First-principles data

Crystal	Space group	Case	Theory	Remark	Result
CrAlB3	Cm	-	PBE	doubtful: it includes the strain energy of another functional's geometry	formation energy -0.09 eV atom⁻¹
Ge1 Hg1 Sb2	R3m	(11-20) face, slab thickness = 9.0 Å	PBEsol	doubtful	DOS near E<sub>F</sub> (about ±0.2 eV) 0.219 states/eV per atom
In2 P1 Sb1	P3m1	(11-20) face, slab thickness = 4.4 Å	HSE06	-	computed bandgap 2.27 eV
N2 Si1 Zn1	R3m	(11-20) face, slab thickness = 9.3 Å	LDA	-	electron affinity (EA) 4.33 eV
Mo1 Se2	P6<sub>3</sub>/mmc	iron-for-molybdenum substitution (FeMo), doped at 1 in 8, biaxially strained by -2% in the (0001) plane	PBE+D3(BJ)	-	net μ<sub>spin</sub> per cell 2 Bohr magnetons; largest on-site spin moment 1.835 Bohr magnetons
umangite (Cu<sub>3</sub>Se<sub>2</sub>)	-	chlorine-for-selenium substitution (ClSe), 12.5% Cl-doped	PBEsol	-	DOS near E<sub>F</sub> (about ±0.4 eV) 0.489 states/eV per atom
Nb1 P1 Se1	C2/m	-	PBE	doubtful: the average over energy may be far from the value at the Fermi level itself, and can even change the other way	DOS near E<sub>F</sub> (about ±0.4 eV) 0.501 states/eV per atom
Fe2 Ni9 Pt1	Cmmm	-	EAM (force field)	-	bulk modulus K 179 GPa